Simulation summary

CuAu-ordered GaAs₀.₅P₀.₅, -3% (001) biaxial strain
functional: PBE+D3(BJ)
hole mass (harmonic mean over directions): 0.146 m_e
energy relative to the unstrained cell: 17.25 meV/atom
mean in-plane stress, positive in tension: -4.218 GPa

SnSrHf2O6 (Pmm2)
functional: PBE
remark: doubtful
hole mass (harmonic mean over directions): 1.417 m_e

Pd₂Y₂SiTe (R3m)
functional: LDA
remark: doubtful: the gap is so narrow that the bands may be inverted
hole mass (harmonic mean over directions): 0.245 m_e

Ge₂SiN₄ (Cc), strained +3.38% in shear between [010] and [001]
functional: GLLB-SC
remark: doubtful
hole mass (harmonic mean over directions): 1.388 m_e